First-principles data

We ran r2SCAN+D4 on Se8V7 (space group P-3m1, trigonal) and found that its ρ_calc is 5.81 g/cm^3, its energy above the convex hull of competing phases is 24 meV per atom and its total DOS at the Fermi energy is 0.30 per eV per atom.
When O3Sr2Ti (space group Immm, orthorhombic) is calculated with DFT-r2SCAN, the maximum local moment m_max is 0.25 μB, the saturation magnetisation μ_0M_s is 0.00 T, the absolute value of the spin polarization at E_F is 0.00 % and the magnetic energy difference ΔE = E_other − E_FM (lowest-energy other order) is -17 meV per magnetic atom.
When Cu2O5Sc2 (space group I4_1/amd, tetragonal) is calculated with r2SCAN+U, the maximum local moment m_max is 0.61 μB, the saturation magnetisation μ_0M_s is 0.00 T and the magnetic energy difference ΔE = E_other − E_FM (lowest-energy other order) is -39.1 meV per magnetic atom.
We ran r2SCAN+rVV10, quasi-harmonic to first order on NaCl (sodium chloride) and found that its r2SCAN-calculated average linear thermal expansivity at T = 300 K is 33.9 ppm/K, its r2SCAN Grüneisen parameter γ at 300 K is 1.58 and its thermal pressure coefficient αK_T at 300 K calculated with r²SCAN is 2.85 MPa/K. Measurements on it find a linear thermal expansion coefficient of 38.9 10⁻⁶/K and a Grüneisen parameter of 1.63 (298 K, thermal expansion).
When CoNiS4Sn (space group P4/nmm, tetragonal) is calculated with r2SCAN+rVV10, the ρ_calc is 4.51 g/cm^3, the energy above the convex hull of competing phases is 352 meV per atom, the E_coh per atom is 3.86 eV per atom and the total DOS at the Fermi energy is 0.58 per eV per atom.
We ran r2SCAN+rVV10 on the (10-10) surface of Tl6Se2S (space group P31m) and found that its surface formation energy is 0.40 J/m^2.
We ran DFT-r2SCAN on antiperovskite AlCLu3 and found that its net magnetization is 0.00 μB/atom.
When FeP3Ru (space group Pmn2_1, orthorhombic) is calculated with r2SCAN+rVV10, the formation energy is -0.59 eV per atom.
When CrS2Se6Ti3 (space group R-3m, rhombohedral) is calculated with r2SCAN+rVV10 (remark: the magnetic order is undecided), the maximum local moment m_max is 2.71 μB, the saturation magnetisation μ_0M_s is 0.00 T, the absolute value of the spin polarization at E_F is 0.00 % and the magnetic energy difference ΔE = E_other − E_FM (lowest-energy other order) is -14 meV per magnetic atom.
We ran DFT-r2SCAN on AgCu2Ir (space group P4/mmm, tetragonal) and found that its formation energy is 0.17 eV per atom.
We ran r2SCAN+rVV10 on BiOY (space group P4/mmm, tetragonal) (spin-restricted) and found that its formation energy is -2.44 eV per atom.
When Ag2CuO4Sb (space group P1, triclinic) is calculated with r2SCAN+rVV10, the volume is 12.9 Å³/atom.
When the (10-11) surface plane of Cs2FI (space group R-3m, rhombohedral) is calculated with DFT-r2SCAN, the surface formation energy is 0.13 J/m^2.
When FeSi2 (space group Fm-3m) is calculated with DFT-r2SCAN, the ρ_calc is 4.80 g/cm^3, the energy above the convex hull of competing phases is 205 meV per atom, the E_coh per atom is 4.75 eV per atom and the total DOS at the Fermi energy is 0.76 per eV per atom. In experiments on FeSi2 (Cmce), the density is 4.93 g/cm³ (298 K, pycnometric).
When Ni2O4Zn (space group I4_1/amd, tetragonal) is calculated with r2SCAN+U, the formation energy is -1.22 eV per atom.
When Co4Li4RuSi (space group P2/m, monoclinic) is calculated with DFT-PBEsol, the ρ_calc is 5.71 g/cm^3, the energy above the convex hull of competing phases is 328 meV per atom and the total DOS at the Fermi energy is 1.06 per eV per atom.